Computed values

hydroxylated m-HfO2(-111) (2.3 nm⁻² terminal OH, 2.3 nm⁻² bridging OH) with 0.8 nm⁻² adsorbed HF, cell area 1.31 nm² by HSE06//r²SCAN+rVV10 → shift of the vacuum level from the unmodified surface (against the potential deep in the slab) 0.01 eV
monoclinic (P21/c) ZrO2 with uncompensated vacancies on 6.25% of the O sites, stress-free, Zr32O60 cell by r2SCAN (remark: not checked against measurements) → shortest edge of the pseudocubic cell 5.148 Å, middle edge of the pseudocubic cell 5.220 Å, longest edge of the pseudocubic cell 5.312 Å
amorphous indium gallium oxide with an atomic In:Ga ratio of 1:2, Ga atom (bonded to 5 O; 3.31 Å from the defect) at interstitial H (charge -1; as H on metal; nearest metals Ga at 1.5 Å, Ga at 2.1 Å, In at 2.8 Å, Ga at 2.8 Å and In at 2.9 Å) by HSE06 on r²SCAN geometries (remark: such values missed their lab check; a learned potential made the glass; usually not the lowest form at this charge; the sign means little, as η is near 1) → quadrupole coupling C_Q of ⁷¹Ga 11.1 MHz
O3(ads) → O2(ads) + O(ads) on the Ni(111) surface by harmonic transition-state theory on RPBE//rev-vdW-DF2 (remark: it probably has a faster way to split; no saddle, as the path falls straight to the products) → log10 of the backward rate constant in s⁻¹ (300 °C, per site at unit coverages) -9.6, log10 of the reaction probability per collision from the gas (300 °C) 0.0
Si(110), with one H on each top Si atom, etch step (*Si)(*SiH)2SiH + HCl(g) → (*Si)(*SiH)SiHCl + *SiH2 (HCl breaking the Si-Si chain bond), 1.25 nm² cell by transition-state theory on HSE06-D3(BJ)//r²SCAN+rVV10 with a ωB97M-V cluster correction (remark: r2SCAN+rVV10 missed its lab check on barriers) → log10 of the rate of crossing the barrier in s⁻¹ (from the gas at 1 Torr, per free site, 25 °C) -28.0, log10 of the rate of crossing the barrier in s⁻¹ (from the gas at 1 Torr, per free site, 250 °C) -14.5, log10 of the rate of crossing the barrier in s⁻¹ (from the gas at 1 Torr, per free site, 600 °C) -7.2, log10 of the rate constant of crossing the barrier in s⁻¹ (from the adsorbed state, 25 °C) -21.1
pentatitanium trisilicide [P63/mcm], (10-10) surface, outer planes as cut: Si2/Si2/Ti2/Ti2 at depths of 0.0/1.4/1.8/2.3 Å by rev-vdW-DF2 (remark: not checked against measurements) → surface energy (at mid-range chemical potentials) 3.67 J/m², surface energy (Si-poor limit) 4.13 J/m², surface energy (Si-rich limit) 3.22 J/m²
hexagonal gallium(III) nitride, As_N-As_N associate, lowest-energy structure taken separately for each charge by DD-r²SCAN (remark: not checked against measurements) → relaxation volume (charge +2, Fermi level at the valence band top) 31.8 Å³, relaxation volume (charge +2, Fermi level at the conduction band bottom) 43.9 Å³, slope of the formation energy with tensile biaxial strain in the (001) plane (charge +2, Fermi level at the valence band top) -529 meV/%, slope of the formation energy with tensile strain under uniaxial stress along [100] (charge +2, Fermi level at the valence band top, minimum over orientations) -264 meV/%, slope of the formation energy with tensile strain under uniaxial stress along [100] (charge +2, Fermi level at the valence band top, maximum over orientations) -6 meV/%
indium gallium zinc oxide [P2/m], vanadium-on-Ga substitution, Ga and Zn ordered in rows, charge +2, atom: Ga with 5 O at 1.87 to 2.09 Å, 3.3 Å from the defect by PBEsol ΔSCF on r²SCAN geometries (remark: such values missed their lab check, which had only other elements) → core-level Ga 2p binding-energy shift (relative to the perfect crystal) 0.74 eV
gaseous VH4 by ωB97M-V//PBE0-D3(BJ) → ground-state spin multiplicity 2
first intermediate in the aqueous oxidation of the Si-H bond of Si(NH2)3-H (a cluster model of hydrogen-rich nitride or polysilazane) by H2O2, 3 further explicit waters, etchant at 1 mol/L, multistep oxidation; at this point: adduct by ωB97M-V/SMD//B3LYP-D4 → Si-H Wiberg bond order (bond to the leaving group) 0.80, intrinsic atomic orbital charge on the central Si 1.50 e, intrinsic atomic orbital charge on the leaving H -0.25 e, Si-O Wiberg bond order (new bond) 0.53
GaF3(01-12) surface at a six-coordinate site, reaction GaCl* + F* + SiCl4(g) → GaCl2* + SiFCl3(g) at a top Ga atom (originally bonded to 6 F), cell area 2.01 nm² by r²SCAN+rVV10 (remark: not checked against measurements; a state may be metastable) → reaction energy of the ligand's uptake -0.37 eV
the aqueous conversion of [PbCl(H2O)3]⁺ (distorted seesaw, singlet) to [PbCl(H2O)2]⁺ (trigonal pyramidal, singlet), balanced by liquid water by r²SCAN-D4/SMD//B3LYP-D4 with no outer waters (remark: not checked against measurements) → standard Gibbs energy change at 25 °C 1.5 kJ/mol
thermal ALD of MoSi2 on Si-terminated tetragonal MoSi2(112) from MoCl4, then SiH4, doses: 10 Pa for 2 s then 100 Pa for 10 s, with 5 s purges by a mean-field microkinetic model on r²SCAN+rVV10//rev-vdW-DF2 (worse than guessing on published processes) (remark: this model missed its lab check; some by-products' volatility is assumed; saturation is unsure, as dense layers rebuild the surface; no growth of MoSi2; that may be false, as this functional puts deposition too far uphill) → net Mo growth per cycle (200 °C) 0.00 atoms/nm², net Si growth per cycle (200 °C) 0.00 atoms/nm², net Mo growth per cycle (300 °C) 0.14 atoms/nm², net Si growth per cycle (300 °C) 0.089 atoms/nm²
amorphous SiO2 with 4.1 OH/nm², reaction C4H10O3P* + H* → C4H10 + HO3P* at a full inhibitor layer of butylphosphonic acid (bound by BuPO3H2 + OH* → PC4H10O3* + H2O; 3.4 per nm²), supercell area of 1.45 nm² by r²SCAN+rVV10 (remark: one patch of a glass that a learned potential made; the slab has a lower form) → H-C distance at the transition state (a bond that the reaction forms) 1.21 Å, P-C distance at the transition state (a bond that the reaction breaks) 2.29 Å, O-H distance at the transition state (a bond that the reaction breaks) 1.61 Å, lower bound on the transition state's imaginary frequency 396 cm-1
anti-Th3P4-type La4Sb3, DFT-r2SCAN optimised crystal structure by LAK (remark: without dispersion, so weakly bound layers or chains may lie too far apart) → product ρλ of resistivity and mean free path (constant mean free path) 25.6 ×10⁻¹⁶ Ω m²
free pair of neutral chromium and antimony atoms, lowest state found, referenced to the free atoms by scalar-relativistic PBE0 (remark: not checked against measurements) → interaction energy (0.3 Å apart) 7856.8 eV, interaction energy (0.35 Å apart) 5299.7 eV, interaction energy (0.4 Å apart) 3714.5 eV, interaction energy (0.45 Å apart) 2692.2 eV, interaction energy (0.5 Å apart) 1981.9 eV, interaction energy (0.6 Å apart) 1072.9 eV
NH2/NH-terminated amorphous Si3N4 (4.3 NH2/nm², 4.3 NH/nm²), bis(cyclopentadienyl)dimethylhafnium adsorbed on a full inhibitor layer of acetic acid (bound by AcOH + NH2* → C2H3O2* + NH3; 4.3 per nm²), less one molecule per cell,, supercell area of 1.16 nm² by r²SCAN+rVV10 (remark: not checked against measurements; one patch of a glass that a learned potential made; the slab has a lower form) → molecular adsorption energy (negative if bound) -0.94 eV
gaseous CoCp2, name: bis(cyclopentadienyl)cobalt by r²SCAN-D4//ωB97X-D3(BJ) (remark: not checked against measurements; a ground state's spin is unsure) → vertical electron affinity 0.23 eV, adiabatic electron affinity 0.53 eV
bare (110) face of tungsten, inhibitor layer of butylsilane (bound by SiH3(nBu) → SiC4H11* + ½ H2), supercell area of 1.48 nm² by rev-vdW-DF2//r²SCAN+rVV10 (remark: r2SCAN+rVV10 missed its lab check on layers' densities and losses; a denser layer of further products may form) → saturation coverage (until sites run out or further molecules gain over 2.0 eV less than the first) 4.7 molecules per nm²
amorphous SiOCN with 11% H (modelled as Si40O40N18C10H14), one NO molecule, at one cell's bottleneck, centred 1.88 Å from the nearest atom of the undisturbed glass, closest contact N to H 2.02 Å by r²SCAN on r²SCAN+rVV10 geometries (remark: not checked against measurements; the glass is a bond-switching model; the search can miss sites where the gas takes an electron or reacts; the gas only turns or shifts at the saddle) → barrier to permeation (highest point of the easiest path through the glass, relative to the free gas) 0.24 eV, barrier to diffusion (highest point of the easiest path through the glass, relative to the lowest site) 0.39 eV
amorphous In2O3, O atom (bonded to 4 In; 3.40 Å from the defect) at an O vacancy (charge 0; the missing O was bonded to 3 In; nearest metals In at 1.8 Å, In at 1.8 Å, In at 2.5 Å, In at 3.4 Å and In at 3.7 Å) by r2SCAN (remark: not checked against measurements; a learned potential made the glass; with the core hole its sign may differ) → initial-state O 1s binding-energy shift (relative to its element's mean in the defect-free film) 0.09 eV, initial-state O 1s binding-energy shift (relative to the same atom without the defect) -0.22 eV
bare TiSi2(001) in the C54 phase, tetrakis(dimethylamido)hafnium adsorbed on a full inhibitor layer of pyridine (bound by pyridine → C5H4N* + H*; 3.8 per nm²), in-plane cell area 1.57 nm², pressure of the gas 10 Pa by transition-state theory on optB88-vdW//r²SCAN+rVV10 (remark: not checked against measurements; the slab has a lower form; with estimated vibrations) → log10 of the equilibrium fractional coverage by the intact molecule, ignoring reactions (250 °C) -7.2
metallic rhodium [Fm-3m], jump of one solute Zr atom into a neighboring Rh vacancy, d = 2.69 Å, Δ(x, y, z) = (0, 0.5, 0.5) in fractional coordinates by RPBE + a wind-force scattering model (remark: the same calculation in r2SCAN missed its lab check; its sign is often wrong in transition metals) → electron-wind coefficient K, the wind's effective charge times the resistivity (negative if pushed along the electron flow) (current along the jump) 68 μΩ cm
Si3N4/Al0.25Ga0.75N (polar faces), N atom (bonded to 3 Si at 1.74 to 1.82 Å; 1.8 Å from the defect's centre; 1.8 Å into the amorphous Si3N4 from the interface at the N face (000-1) of Al0.25Ga0.75N) at a Si dangling bond (backed by three N) (charge 0; spin moment 1 μB; 1.0 Å into the amorphous Si3N4 from the interface at the N face (000-1) of Al0.25Ga0.75N) in a stack by HSE06 ΔSCF (remark: atoms' shifts narrowly missed their lab check; one small model of the interface; the mean of any spin-split line; includes this model's interface dipole) → core-level N 1s binding-energy shift (relative to the mean line inside the Al0.25Ga0.75N without the defect) 0.42 eV
dissociative attachment of a free electron to PbCl4 (gas phase, products PbCl3⁻ and Cl) by PBE0-D3(BJ)//ωB97X-D3(BJ) (remark: not checked against measurements) → thermochemical threshold energy at 0 K -2.18 eV
Co_3 supported on the 0.25 ML (2×2) phase of hcp-bound O on Ru(0001), lowest-energy structure found, unreacted with the surface by r²SCAN+rVV10 (remark: this method missed its lab check; the program warned about an electronic state; the slab's magnetism may be an artefact) → binding energy per atom against isolated adatoms (positive if bound) 0.59 eV, binding energy per atom against free atoms (positive if bound) 4.01 eV
reaction Ti(N(CH3)2)2(NH2)Cl2* → Ti(N(CH3)2)2(HCl)(NH)Cl* on N/Ti-terminated TiN(100) by rev-vdW-DF2 (remark: this method missed its lab check; only an estimate, as no saddle converged) → activation barrier from the adsorbed reactant 1.50 eV
*SiBr2Cl2 → *SiBr2Cl + *Cl on TaSi2(10-12) (Si-terminated) by harmonic transition-state theory on RPBE//rev-vdW-DF2 → log10 of the backward rate constant in s⁻¹ (300 °C, per site at unit coverages) -1.4, log10 of the reaction probability per collision from the gas (300 °C) -15.4
interstitial hydrogen near the interface between amorphous HfO2 and the underlying amorphous InGaZnO4, 1.9 Å into the amorphous InGaZnO4 from interface 1, bonded to 1 O at charge +1, bonded to 1 O at charge -1, Fermi level at the VBM of amorphous InGaZnO4, against H2 molecules by HSE06 (remark: one site in one model; its depth differs with its charge; not checked against measurements) → formation energy (charge +1) -3.27 eV
GaPdLu [Pnma], r2SCAN-relaxed structure, b < a < c by r2SCAN → ballistic conductance per area (across the (111) plane) 0.573 ×10¹⁵ S/m²
one added water molecule (whole or as two hydroxyls) in amorphous In-Ga oxide (In:Ga = 1:5), at a site beside a void where it rests at charge 0 as two hydroxyls, with O bonded to Ga at 1.88 Å, Ga at 1.90 Å, and O bonded to Ga at 1.96 Å, Ga at 2.10 Å by HISS (remark: a learned potential made the glass; not checked against measurements, and a related check on crystals missed; one site in one model) → energy as two hydroxyls less that as the whole molecule -0.28 eV
gaseous SiMe(OEt), name: ethoxo(methyl)silicon by binary-encounter-Bethe (BEB) theory on Hartree-Fock orbitals with an ωB97M-V threshold (remark: not checked against measurements) → peak total electron-impact ionization cross section 13.1 Å², electron energy at the peak of the ionization cross section 73 eV